| crystal | symmetry | case | functional | remark | result | expt. |
|---|---|---|---|---|---|---|
| Ga₂B₄GeP₅ | #156 | pair in the far arrangement | RPBE+D3 | - | computed highest occupied to lowest unoccupied eigenvalue gap 0.000 eV | - |
| wurtzite GaP | P63mc | (10-10) surface, 6.6 Å film | HSE06@PBE | - | ionization potential 5.70 eV | GaP (F-43m): ionisation energy 6.01 eV |
| Ge₄Te₃SSe₄ | - | free-standing 2D crystal | PBE | - | average nearest-neighbour interatomic distance 2.586 angstrom; out-of-plane distance between the outermost atoms 3.606 angstrom; a-axis length 7.270 angstrom; b lattice parameter 12.94 angstrom; mean S–neighbor distance (3 nearest neighbors) 2.461 angstrom; mean Te–neighbor distance (3 nearest neighbors) 2.816 angstrom | - |
| MoTiNH(11-20) | #160 | film 8.9 angstroms in thickness | PBE | - | electronic density of states near the Fermi level (within about 0.2 eV) 0.667 states/eV per atom | - |
| FeB4 | Pnnm | - | PBE | - | ΔH_f -0.16 eV/atom | - |
| diamond cubic elemental tin(001) | - | H-terminated 8.2 Å slab | PBEsol+D3 | - | ionization potential 4.98 eV | - |
| Pt₃IrMo₄ | #25 | Ta dopant on a Mo site (site 4 of 4), dopant: Ta, 6.25% | LDA | - | a-axis length 2.720 angstrom; b lattice parameter 4.432 angstrom; c 9.741 angstrom; average bond length at the dopant site (12 nearest neighbors) 2.759 angstrom; volume change per atom 0.456 % | - |
| gallium monoarsenide | - | - | PET-OMAD-S+D3(BJ) (machine-learned potential) | - | ΔH_f -0.27 eV/atom | formation enthalpy -71 kJ/mol (298 K) |
| SnGeSi4 | C2221 | - | PBE | doubtful: it includes the strain energy of another functional's geometry | ΔH_f 0.09 eV/atom | - |
| TaVO₄ | #31 | - | r2SCAN+rVV10 | - | magnetic moment 0.33 μ_B/atom | - |
| WZrC₂ | #187 | - | SCAN | - | electronic density of states near the Fermi level (within about 0.4 eV) 0.515 states/eV per atom | - |
| Li₁₀PNCl₄ | #6 | - | rev-vdW-DF2 | doubtful: it includes the strain energy of another functional's geometry | enthalpy of mixing ΔH_mix from the P2/m end members Li₅NCl₂ and Li₅PCl₂ 13.96 meV atom⁻¹ | - |
| aluminum orthotantalate | #109 | Zn dopant on an Al site, sublattice concentration 1/6 | revPBE | doubtful: it includes the strain energy of another functional's geometry | energy of substitution 5.10 eV | - |
| Föppl-structure dilithium peroxide | - | P dopant on an O site, sublattice concentration 1/16 | WC | - | net spin magnetization integrated over the cell 1 Bohr magnetons; largest on-site spin moment 0.244 Bohr magnetons | - |
| palladium diphosphide(001) | #15 | film 9.9 angstroms in thickness | PBE | doubtful: it includes the strain energy of another functional's geometry | surface formation energy 1.42 J/m2 | - |
| Sn₄In | #68 | - | PBE | - | electronic density of states near the Fermi level (within about 0.4 eV) 0.546 states/eV per atom | - |